Calculated properties

Pb₄CdS₅ (I4) / HSE06 / ΔEf: -0.55 eV/atom
NbCo2Al (P4/mmm) / r2SCAN / ΔEf: -0.28 eV/atom
GaBAs₂ (Pmc2₁) / r2SCAN / ΔEf: -0.13 eV/atom
GeBiTe₃ (R3̄) / MACE-MPA-0 (machine-learned potential) (remark: doubtful: it includes the strain energy of another functional's geometry) / ΔEf: -0.19 eV/atom
Ba₂Ca₂ZnCu (Amm2) / r2SCAN / ΔEf: -0.09 eV/atom
SnPb2STe2 (C2/m), C2/m order / PBEsol (remark: doubtful: it relaxed to a cell whose proportions differ from the given one's by over 8%) / ΔEf: -0.37 eV/atom
HfTiMo2Si8 (P2) / rev-vdW-DF2 / ΔEf: -0.40 eV/atom
Li₃AgLu₄Te₈ (P3̄m1) / optPBE-vdW / ΔEf: -1.18 eV/atom
V₂Ru (P3̄m1) / HSE06 (remark: doubtful: it includes the strain energy of another functional's geometry) / ΔEf: -0.36 eV/atom
PbWS₂Se₂ (P3̄m1) / r2SCAN+rVV10 / ΔEf: -0.16 eV/atom
CrPd₁₂Zn₃ (P4/mmm) / HSE06 (remark: doubtful: it includes the strain energy of another functional's geometry) / ΔEf: -0.36 eV/atom
CdSnCl₆ (R3̄) / HSE06 / ΔEf: -1.01 eV/atom